Simulation summary

| formula | symmetry | system | method | result |
|---|---|---|---|---|
| Zr2TiN3 | I4/mmm | - | DFT (r2SCAN) | N(EF) 0.38 per eV per atom |
| La2ZnHfO6 | R-3 | - | DFT (r2SCAN) | first-neighbor distance r(Hf–O) 2.07 Å; first-neighbor distance r(Zn–O) 2.10 Å; first-neighbor distance r(La–O) 2.37 Å |
| Cs2SrCu2I6 | C2/m, #12 | - | r2SCAN+rVV10 | absolute value of eQV_zz/h at the strontium nucleus 10.6 MHz; highest Sr NQR frequency 1.69 MHz; principal component of the electric field gradient at the copper site 9.00 ×10²¹ V/m²; quadrupole asymmetry parameter for copper 0.03; absolute value of eQV_zz/h at the copper nucleus 47.9 MHz; highest Cu NQR frequency 24.0 MHz |
| Y11Zn4Al9 | Cmmm, #65 | - | DFT (r2SCAN) | formation enthalpy -0.42 eV per atom |
| C2H6NiO6 | P21/c, #14 | - | hybrid DFT (HSE06) | size of the largest magnetic moment inside any nickel atomic sphere 1.74 μ_B |
| Ca3Ni3Zn | Cmcm, #63 | - | DFT (r2SCAN) | N(EF) 0.51 per eV per atom |
| mozartite CaMnSiO4(OH) | - | - | r2SCAN+U | band gap pressure coefficient -18.2 meV/GPa; computed slope of Eg versus the natural logarithm of volume 2.05 eV; computed volume deformation potential of the minimum direct band gap 2.63 eV; log-log slope of magnetic moment versus volume 0.13; bulk modulus −V(∂P/∂V) 113 GPa |
| Ca4MnTa3N8 | R-3m | - | DFT (r2SCAN) | formation enthalpy -1.33 eV per atom |
| MgNi2O4 | I41/amd, #141 | - | r2SCAN+U | elastic constant C11 299 GPa; elastic constant C12 80.2 GPa; elastic constant C13 133 GPa; elastic constant C33 225 GPa; elastic constant C44 87.7 GPa; elastic constant C66 27.5 GPa |
| CsCd4P3 | P4/mmm, #123 | - | r2SCAN+rVV10 | ΔE(VB1–VB2) 0.05 eV |
| Hf3Zn2Ga2 | Immm | - | DFT (r2SCAN) | volume-normalized absorption cross section of a small nanosphere in water (400–700 nm) 15 μm²/μm³; volume-normalized absorption cross section of a small nanosphere in water (700–1350 nm) 6.8 μm²/μm³ |
| C12H10Cu2N4O8 | P21/c, #14 | - | r2SCAN+rVV10 | hole effective mass along the b axis 5.5 m_e |
| Bi2ZnNiO6 | P21/c | - | r2SCAN+U | unscreened plasma frequency 0.29 eV; root-mean-square Fermi velocity 1.01 ×10⁵ m/s; λ × ρ0 650 ×10⁻¹⁶ Ω m²; min. plasma freq. 0.24 eV; Drude plasma energy (maximum over directions) 0.33 eV; ρλ product along the best axis 547 ×10⁻¹⁶ Ω m² |
| Sr2ScNbO6 | P21/c | - | DFT (r2SCAN) | B/G 1.82; longitudinal elastic wave velocity (vl) 7.36 km s⁻¹; transverse sound velocity 4.14 km s⁻¹; vm 4.61 km s⁻¹; Debye temp. 582 K; κL,min 1.6 W/(m K) |
| Rb2K3InI6 | C2/m | - | r2SCAN+rVV10 | mean Bader charge on rubidium atoms 0.82 e; mean Bader charge on potassium atoms 0.83 e; mean Bader charge on indium atoms 0.64 e; mean Bader charge on iodine atoms -0.79 e |
| CaInSn2 | P4/mmm, #123 | Mössbauer hyperfine parameters of 119Sn | DFT (r2SCAN) | tin isomer shift referenced to SnO2 or CaSnO3 2.53 mm/s; nuclear quadrupole splitting of Sn -1.27 mm/s; principal component of the electric field gradient at the tin site 14.9 ×10²¹ V/m²; quadrupole asymmetry parameter for tin 0.40 |